Calculated properties

Crystal, Space group, Case, Method, Remark, Result
KBiO2, C2/c, +1% biaxial strain in the (010) plane, DFT-r2SCAN, -, strain energy per atom 1.145 meV/atom; mean biaxial stress (tension positive) 0.958 GPa
B₃NP₂, No. 44, uniaxial strain ε = +3% along [010], DFT-PBEsol, -, "strain energy per atom 11.97 meV/atom; σ (uniaxial, tension positive) 13.22 GPa"
Ba3CaTa2O9, P-3m1, +3% shear strain between [1-100] and [11-20], DFT-r2SCAN, -, strain energy per atom 3.451 meV/atom; τ 2.504 GPa
Zr2N2O, I4/mmm, +0.8% biaxial strain in the (001) plane, SevenNet-l3i5 (machine-learned potential), -, strain energy per atom 1.126 meV/atom; mean biaxial stress (tension positive) 1.233 GPa
KZn2BO3Cl2, R32, +1.5% biaxial strain in the (0001) plane, DFT-r2SCAN, -, strain energy per atom 3.173 meV/atom; mean biaxial stress (tension positive) 1.647 GPa
L12 Fe3Ga, Pm-3m, +1.5% shear strain between [001] and [110], PET-OMat-S (machine-learned potential), -, strain energy per atom 0.938 meV/atom; τ 1.641 GPa
Sn₂GeSe₃, No. 156, "(112̄0) biaxial strain, ε = -0.8%", DFT (LDA), -, strain energy per atom 1.572 meV/atom; mean biaxial stress (tension positive) -0.551 GPa
Cu₂HgSnS₄, No. 121, uniaxial strain ε = -1.6% along [100], DFT-r2SCAN, -, "strain energy per atom 0.696 meV/atom; σ (uniaxial, tension positive) -0.639 GPa"
HRhS₂, No. 31, "(010) biaxial strain, ε = +2%", rVV10, -, strain energy per atom 6.251 meV/atom; mean biaxial stress (tension positive) 3.022 GPa
Mg₃STe₂, No. 164, "(101̄0) biaxial strain, ε = +1%", DFT-PBEsol, -, strain energy per atom 1.583 meV/atom; mean biaxial stress (tension positive) 1.093 GPa
GeO₂, No. 33, uniaxial strain ε = -1% along [100], DFT-PBEsol, -, "strain energy per atom 0.181 meV/atom; σ (uniaxial, tension positive) -0.372 GPa"
Ge-III, -, sheared by +1.12% between the [110] and [001] axes, Tersoff (force field), -, strain energy per atom 0.195 meV/atom; τ 0.256 GPa
Cu₂HgGeS₂Te₂, No. 5, "(010) biaxial strain, ε = +2%", vdW-DF2, -, strain energy per atom 2.808 meV/atom; mean biaxial stress (tension positive) 0.829 GPa
ordered InAs₀.₄Sb₀.₆, No. 44, "(001) biaxial strain, ε = -3%", DFT-PBEsol, -, strain energy per atom 12.15 meV/atom; mean biaxial stress (tension positive) -2.099 GPa
wurtzite ZnO, -, "[11̄00] axis strained by +1%, remaining dimensions unchanged", DFT-PBEsol, -, "strain energy per atom 0.739 meV/atom; σ (uniaxial, tension positive) 2.007 GPa"
Ca₂NI, No. 194, "(101̄0) biaxial strain, ε = +3%", CHGNet 0.3.0 (machine-learned potential), -, strain energy per atom 10.09 meV/atom; mean biaxial stress (tension positive) 2.058 GPa
In₂GaP₃, No. 156, "(0001) biaxial strain, ε = -1.5%", GFN1-xTB (tight binding), -, strain energy per atom 4.704 meV/atom; mean biaxial stress (tension positive) -2.021 GPa
MgYAuGa, No. 216, uniaxial strain ε = +1% along [110], r2SCAN+SOC, -, "strain energy per atom 0.539 meV/atom; σ (uniaxial, tension positive) 0.845 GPa"
Ca3GeO, Imma, +0.75% biaxial strain in the (001) plane, DFT-r2SCAN, -, strain energy per atom 1.057 meV/atom; mean biaxial stress (tension positive) 1.067 GPa
Na₂LiAg₃C₆, No. 155, uniaxial strain ε = +1.5% along [112̄0], PET-MAD-S 1.6 (machine-learned potential), -, "strain energy per atom 0.095 meV/atom; σ (uniaxial, tension positive) 0.165 GPa"
Hf₃Fe₂Ni, No. 123, "[100] axis strained by +3%, remaining dimensions unchanged", OFR2, doubtful, strain energy per atom 12.11 meV/atom
wurtzite AlN, -, uniaxial strain ε = +0.5% along [0001], revTPSS, -, "strain energy per atom 0.239 meV/atom; σ (uniaxial, tension positive) 1.600 GPa"
CuF₃, No. 167, "(101̄0) biaxial strain, ε = -2.4%", PET-OMAD-S+D3(BJ) (machine-learned potential), -, strain energy per atom 4.461 meV/atom; mean biaxial stress (tension positive) -2.674 GPa
Ag₃AuTeSe, No. 146, "(0001) plane strained biaxially by +1.6%, remaining dimensions unchanged", DFT-r2SCAN, -, strain energy per atom 3.210 meV/atom; mean biaxial stress (tension positive) 1.296 GPa
TlScF₆, No. 148, uniaxial strain ε = +1.2% along [0001], WC, -, "strain energy per atom 0.284 meV/atom; σ (uniaxial, tension positive) 0.377 GPa"
Sn₃Pb₃S₂Se₄, No. 5, "(010) biaxial strain, ε = +1%", DFT-PBEsol, -, strain energy per atom 1.678 meV/atom; mean biaxial stress (tension positive) 1.004 GPa
ordered In₀.₂Ga₀.₆Al₀.₂Sb, No. 160, "(0001) biaxial strain, ε = +2%", DFT-r2SCAN, -, strain energy per atom 8.117 meV/atom; mean biaxial stress (tension positive) 2.068 GPa
VNbMoP₃, No. 146, "(0001) biaxial strain, ε = +0.8%", SevenNet-0 (machine-learned potential), -, strain energy per atom 1.006 meV/atom; mean biaxial stress (tension positive) 1.338 GPa
TeS₂, No. 5, sheared by +6.75% between the [001] and [010] axes, rVV10, doubtful: it relaxed to a cell whose proportions differ from the given one's by over 8%, strain energy per atom 10.49 meV/atom; τ 1.827 GPa
ordered In₀.₂₅Al₀.₇₅P₀.₅As₀.₅, No. 160, "(0001) biaxial strain, ε = +1%", DFT-PBEsol, -, strain energy per atom 2.223 meV/atom; mean biaxial stress (tension positive) 1.540 GPa
Bi₃AsSe₆, No. 160, "(0001) plane strained biaxially by +2%, remaining dimensions unchanged", r2SCAN+D3(BJ), -, strain energy per atom 7.555 meV/atom; mean biaxial stress (tension positive) 2.123 GPa
ZrIrCoAl, F-43m, "+2.4% biaxial strain in the (001) plane, other dimensions held", MACE-MPA-0 (machine-learned potential), -, strain energy per atom 19.81 meV/atom; mean biaxial stress (tension positive) 8.177 GPa